Simulation summary

Within DFT (LDA), beta-Zr2N2S (+2.25% shear strain between [1-100] and [11-20]) is found to have a harmonic average of the effective mass of holes over crystal directions of 0.451 m0, a strain-induced change in total energy of 1.488 meV per atom and a shear stress σs of 1.510 GPa.

Hf3ZrO8 [No. 115] (+1.6% biaxial strain in the (110) plane) was studied in DFT (LDA) (remark: doubtful), where its harmonic average of the effective mass of holes over crystal directions equals 1.143 m0.

Within DFT-PBEsol, W3MoO12 [Pmm2] (-0.75% biaxial strain in the (100) plane) (remark: doubtful) is found to have a harmonic average of the effective mass of holes over crystal directions of 1.638 m0.

Within PBE+SOC, silver aluminum telluride [No. 122] (+1.6% biaxial strain in the (001) plane) is found to have a harmonic average of the effective mass of holes over crystal directions of 0.180 m0.

zinc selenide [No. 160] was studied in DFT-PBEsol, where its harmonic average of the effective mass of holes over crystal directions equals 0.232 m0. Measurements on ZnSe (F-43m) find a hole mass of 0.6 m_e (density-of-states).

Within DFT-PBE, GeSi3O8 [No. 65] (-0.8% biaxial strain in the (001) plane) is found to have a harmonic average of the effective mass of holes over crystal directions of 1.249 m0.

Within WC, NaSc2LiO4 [C2/m] (remark: doubtful) is found to have a harmonic average of the effective mass of holes over crystal directions of 1.019 m0.

corundum-type rhodium(III) oxide (+1.6% biaxial strain in the (0001) plane, other dimensions held) was studied in DFT-PBEsol, where its harmonic average of the effective mass of holes over crystal directions equals 1.982 m0.

W4Se5Te3 [No. 156] (-1.2% biaxial strain in the (0001) plane) was studied in PBE+D3(BJ), where its harmonic average of the effective mass of holes over crystal directions equals 1.301 m0, its strain-induced change in total energy equals 4.144 meV per atom and its average in-plane stress (tensile positive) equals -2.575 GPa.

Within GFN1-xTB (tight binding), hexagonal boron nitride (+2% uniaxial strain along [1-100], other dimensions held) (remark: doubtful) is found to have a harmonic average of the effective mass of holes over crystal directions of 1.277 m0.

Within DFT-PBEsol, Ba2TiSnO6 [P4/mmm] (remark: doubtful) is found to have a harmonic average of the effective mass of holes over crystal directions of 1.095 m0.

SnHfSiO6 [No. 3] was studied in DFT-PBE (remark: doubtful), where its harmonic average of the effective mass of holes over crystal directions equals 2.977 m0.

Within DFT-PBEsol, GaAlN2 [P3m1] (+1% biaxial strain in the (0001) plane, other dimensions held) (remark: doubtful) is found to have a harmonic average of the effective mass of holes over crystal directions of 1.421 m0.

Within LAK, SrPbPBr [No. 25] is found to have a harmonic average of the effective mass of holes over crystal directions of 1.113 m0.

Ga2CS [P3m1] was studied in DFT-PBE, where its harmonic average of the effective mass of holes over crystal directions equals 0.298 m0.

Within DFT (LDA), KZnCO3F [No. 187] (on the lattice of KCdCO3F) (remark: doubtful) is found to have a harmonic average of the effective mass of holes over crystal directions of 2.426 m0.

sulvanite Cu3VS4 [P-43m] was studied in WC, where its harmonic average of the effective mass of holes over crystal directions equals 0.689 m0.

Within DFT-PBE, MgCdTe2 [No. 160] (-0.75% biaxial strain in the (0001) plane) is found to have a harmonic average of the effective mass of holes over crystal directions of 0.262 m0.

LaBiAl2O6 [No. 125] was studied in DFT-r2SCAN, where its harmonic average of the effective mass of holes over crystal directions equals 1.055 m0 and its ΔE vs. I-42m order equals 4.071 meV per atom.

Within DFT-PBE, Pb4SSe2Te [No. 12] (remark: doubtful) is found to have a harmonic average of the effective mass of holes over crystal directions of 0.117 m0.

Within DFT-PBE, MgCd2ZnSe4 [No. 6] is found to have a harmonic average of the effective mass of holes over crystal directions of 0.292 m0.

Within DFT-r2SCAN, GaAl3N4 [No. 6] (+1% biaxial strain in the (010) plane) is found to have a harmonic average of the effective mass of holes over crystal directions of 0.729 m0, a strain-induced change in total energy of 2.834 meV per atom and an average in-plane stress (tensile positive) of 4.242 GPa.

Within DFT-r2SCAN, Pb4PtO6 [No. 167] (remark: doubtful) is found to have a harmonic average of the effective mass of holes over crystal directions of 0.862 m0.

Within DFT (LDA), SI [No. 41] (remark: doubtful: it relaxed to a cell whose proportions differ from the given one's by over 8%) is found to have a harmonic average of the effective mass of holes over crystal directions of 0.431 m0.

wurtzite AlN [P63mc] (+1% biaxial strain in the (10-10) plane, other dimensions held) was studied in DFT-PBEsol, where its harmonic average of the effective mass of holes over crystal directions equals 0.635 m0.

Pb3ZrTi2O9 [P4mm] was studied in DFT (LDA), where its harmonic average of the effective mass of holes over crystal directions equals 0.561 m0.

β-tridymite silica (-1% biaxial strain in the (11-20) plane) was studied in PBE+D3(BJ) (remark: doubtful), where its harmonic average of the effective mass of holes over crystal directions equals 1.440 m0.

HfSiC2 [P3m1] (-1.5% biaxial strain in the (11-20) plane) was studied in DFT (LDA) (remark: doubtful), where its harmonic average of the effective mass of holes over crystal directions equals 0.894 m0.

WMoS3Se [P3m1] (+2.4% biaxial strain in the (0001) plane) was studied in PBE+D3(BJ), where its harmonic average of the effective mass of holes over crystal directions equals 0.633 m0, its strain-induced change in total energy equals 16.35 meV per atom and its average in-plane stress (tensile positive) equals 6.073 GPa.

Within DFT-PBE, YScTa2O8 [No. 3] (-1.6% uniaxial strain along [010]) (remark: doubtful) is found to have a harmonic average of the effective mass of holes over crystal directions of 2.157 m0.

YScAlN3 [No. 8] (+1% uniaxial strain along [010]) was studied in DFT-r2SCAN, where its harmonic average of the effective mass of holes over crystal directions equals 0.436 m0, its strain-induced change in total energy equals 1.013 meV per atom and its tension-positive uniaxial stress equals 2.877 GPa.

Within DFT (LDA), GeSb2S4 [No. 160] (remark: doubtful: the gap is so narrow that the bands may be inverted) is found to have a harmonic average of the effective mass of holes over crystal directions of 0.165 m0.